* Lu2ZrN2 in R-3m, rhombohedral: PET-OMAD-S (machine-learned potential) (remark: doubtful: it includes the strain energy of another functional's geometry) ΔHf -1.52 eV atom⁻¹
* RbTaOIBr3 in P1, triclinic: r2SCAN+D3(BJ) ΔHf -1.84 eV atom⁻¹
* TiV2Mo in Fm-3m, cubic: PET-OMAD-S (machine-learned potential) (remark: without LO-TO splitting) top zone-centre optical mode 283 cm-1
* hcp Hf in P63/mmc, hexagonal, -1% equibiaxial strain in (10-10): GGA-PBEsol (remark: without LO-TO splitting) top zone-centre optical mode 115 cm-1
* NaAgCd4Ga2Se8 in Pm, monoclinic: r²SCAN hole conductivity effective mass (directional harmonic mean) 0.369 m₀, maximum phonon frequency at Γ (simulation cell) 256.7 cm-1, energy relative to the composition-weighted average of AgCd2GaSe4 and NaCd2GaSe4 in their Pmn21 forms 2.026 meV per atom
* NaBiTi2O6 in P4mm, tetragonal: vdW-DF3-opt1 volume per atom 12.2 Å³ per atom
* B2NP in P-4m2, tetragonal, (110)-plane biaxial strain: +2.4%, cell clamped out of plane: GGA-PBEsol calculated minimum direct band gap 1.081 eV
* CsBiTe2 in R-3m: HSE calculated band gap Eg 1.54 eV
* YO2 in C2/m: r²SCAN ρ 5.201 g/cm3, average nearest-neighbor distance 1.988 Å, length of lattice vector a 6.702 Å, unit cell dimension b 3.750 Å, cell length c 6.187 Å, β (conventional cell) 96.77 degrees
* In3Ga2Al2N7 in I-4m2, tetragonal: HSE ΔHf -0.49 eV atom⁻¹
* Ca2CdSnN in P4/mmm, tetragonal: r2SCAN+D3(BJ) ΔHf -0.63 eV atom⁻¹
* Zr2PtS6 in P-3m1, +2% uniaxial strain along [1-100]: HSE06+D3 (remark: without LO-TO splitting) top zone-centre optical mode 367 cm-1
* ScAgSe2 in P3m1, trigonal: HSE calculated minimum direct band gap 2.450 eV
* Ta2VRh in P4/mmm, tetragonal: GGA-PBEsol (remark: without LO-TO splitting) top zone-centre optical mode 281 cm-1
* NaRhSe2 in R-3m, rhombohedral, lattice fixed to that of NaRhS2: HISS calculated band gap Eg 1.91 eV
* MgZnAl in P-62m, hexagonal: r²SCAN length of lattice vector a 6.771 Å, cell length c 3.971 Å, ρ 3.686 g/cm3, average nearest-neighbor distance 2.658 Å
* rhombohedral Al4C3, uniaxial [11-20] strain of +2.4%: PBEsol+D3 calculated minimum direct band gap 1.841 eV
* CuInSTe in I212121, orthorhombic: MACE-MPA-0+D3(BJ) (machine-learned potential) ΔHf -0.33 eV atom⁻¹
* Ta3NbCo4Ge4 in P-43m, cubic, uniaxial [110] strain of +1%: HSE (remark: without LO-TO splitting) top zone-centre optical mode 323 cm-1
* Ta8Hg in I4/mmm, tetragonal: optPBE-vdW volume per atom 18.6 Å³ per atom
* B19 TiPd: GGA-PBEsol lowest zone-center optical phonon frequency (negative if imaginary) 78.18 cm-1
* RuIn3 in P42/mnm, tetragonal, uniaxial [110] strain of +2.4%: r²SCAN calculated band gap Eg 0.28 eV
* In5Al2As5Sb2 in R3m: GGA-PBEsol incompressibility 54 GPa
* CaTiGa in P4/nmm, tetragonal: GGA-PBEsol (remark: without LO-TO splitting) top zone-centre optical mode 251 cm-1